{"formula": "the reaction Ru(cyclo[CCHCHCHCH])* → Ru* + cyclo[CCHCHCHCH]* on Ru/Si-terminated CsCl-type RuSi(110)", "xc": "optB88-vdW//rev-vdW-DF2", "remark": "this method puts whole depositions too far uphill", "reaction energy E_rxn, non-interacting separate adsorbates [eV]": 1.15}
{"formula": "hydroxylated α-Al2O3(0001) slab carrying 15.3 bridging OH groups per square nanometer of surface", "case": "C atom (in C4H12N2Zr; bonded to 3 H and N; one of 4 alike) of the adsorbed product of the step O-H* + O-Zr(NMe2)3* → (O)2Zr(NMe2)2* + HNMe2 (earlier: Zr(NMe2)4 binds at O-H and loses NMe2 as HNMe2), surface coverage 0.73 nm⁻²", "xc": "r2SCAN+rVV10", "remark": "the product may have lower forms", "smallest bond length d(C–H) [Å]": 1.10, "C-H bond length (max) [Å]": 1.11, "d(C–N) [Å]": 1.44, "vertical distance above the highest heavy atom of the adsorbate-free surface [Å]": 3.1}
{"formula": "amorphous In-Ga-Zn oxide (In:Ga:Zn = 3:1:2)", "case": "O atom (bonded to 3 Ga; 2.81 Å from the defect) at an O vacancy (charge 0; the missing O was bonded to 2 In and 1 Ga; nearest metals Ga at 1.5 Å, In at 1.8 Å, In at 2.5 Å, Ga at 3.4 Å and Zn at 3.5 Å)", "xc": "LAK on r2SCAN geometries", "remark": "such values missed their lab check; a learned potential made the glass", "C_Q(¹⁷O) [MHz]": 5.85}
{"formula": "fivefold-coordinated site on ScF3(100)", "case": "reaction Sc* + F* + Zn(C2H5)2(g) → Sc(C2H5)* + ZnF(C2H5)(g) at a top Sc atom (originally bonded to 5 F), surface unit cell of 1.62 nm²", "xc": "r2SCAN+rVV10", "remark": "not checked against measurements", "reaction energy for uptake of the ligand [eV]": 1.64}
{"formula": "Ir (iridium)", "sg": "Fm-3m", "case": "silicon replacing iridium at the pure edge (1/2)⟨110⟩ dislocation, slip vector 1/2⟨110⟩ on (111), line sense along ⟨112⟩, one defect per 9.4 Å of dislocation length", "xc": "RPBE on PBEsol geometries", "remark": "the same calculation in r2SCAN missed its lab check in other metals", "segregation energy to the dislocation, sign chosen so that positive means attraction [eV]": 0.89}
{"formula": "reaction HF* → F* + H* on Si-terminated tetragonal MoSi2(112) precovered with 14.5 F per nm²", "case": "1.24 nm² surface supercell", "xc": "RPBE//rev-vdW-DF2", "remark": "the surface itself rearranges; the layer has a lower arrangement that the search missed; the layer rearranges into a higher form than its reference, and a lower one may exist; may include a further rebuilding of the surface", "reverse reaction barrier with respect to separately adsorbed products [eV]": 1.83}
{"formula": "D88 Zr5Si3", "xc": "rev-vdW-DF2", "remark": "not checked against measurements", "harmonic-level free energy change on formation from the elements at 200 °C [eV per atom]": -0.803, "harmonic-level free energy change on formation from the elements at 300 °C [eV per atom]": -0.799, "harmonic-level free energy change on formation from the elements at 400 °C [eV per atom]": -0.795}
{"formula": "biaxially strained (+1.5%) clean Si(001)-(2×1)", "case": "reaction S (adatom) + Si (top layer) → S (top layer) + Si (adatom) (incorporation of an adatom), surface cell area 2.44 nm²", "xc": "r2SCAN+rVV10", "remark": "not checked against measurements", "incorporation energy, with negative values meaning that incorporation is favored [eV]": 0.85}
{"formula": "amorphous 4:1:1 indium-gallium-zinc oxide", "case": "In atom (bonded to 5 O; 3.59 Å from the defect) at an O vacancy (charge +2; the missing O was bonded to 3 In and 1 Ga; nearest metals Ga at 1.6 Å, In at 2.1 Å, In at 2.5 Å, In at 2.8 Å and In at 3.3 Å)", "xc": "LAK on r2SCAN geometries", "remark": "such values missed their lab check, which had only other elements; a learned potential made the glass", "¹¹⁵In C_Q [MHz]": 205}
{"formula": "bare (0001) face of ruthenium", "case": "full inhibitor layer of (dimethylamino)dimethyl(3,3,3-trifluoropropyl)silane (bound by SiMe2(C2H4CF3)(NMe2) → SiC7H15NF3* + ½ H2), 1.57 nm² supercell, coverage of 1.9 molecules/nm²", "xc": "r2SCAN+rVV10", "mean surface-adsorbate C-Ru bond length [Å]": 2.29, "mean surface-adsorbate N-Ru bond length [Å]": 2.36, "mean Bader charge of the largest adsorbed fragment of a molecule [e]": -0.39, "Δμ_z of the cell relative to the uninhibited surface, with z along the outward normal and positive meaning positive end outward [e Å]": 1.28}
{"formula": "amorphous InGaZnO4 (cooled at 3 K/ps)", "case": "O atom (bonded to 3 In and 1 Ga at 1.90 to 2.23 Å), defect-free, quenched sample 1", "xc": "HSE06 on r2SCAN geometries", "remark": "such values missed their lab check; a learned potential made the glass; the sign means little, as η is near 1", "C_Q(¹⁷O) [MHz]": -3.11}
{"formula": "amorphous SiO2 with 4.1 OH per nm²", "case": "reaction O-H* + (O)2BCl* → (O)3B* + HCl (later ligand exchange; following O-H* + BCl3 → O-BCl2* + HCl and then O-H* + O-BCl2* → (O)2BCl* + HCl; the grafted B is bonded to two O of the surface), 1.45 nm² cell", "xc": "transition-state theory on HSE06-D3(BJ)//r2SCAN+rVV10", "remark": "r2SCAN+rVV10 missed its lab check on barriers; may be largely strain; one patch of a glass that a learned potential made", "log10(k/s⁻¹) from the start of the reaction path at 100 °C": -12.1, "log10(k/s⁻¹) from the start of the reaction path at 200 °C": -7.0, "log10(k/s⁻¹) from the start of the reaction path at 300 °C": -3.6, "log10(k/s⁻¹) from the start of the reaction path at 400 °C": -1.3}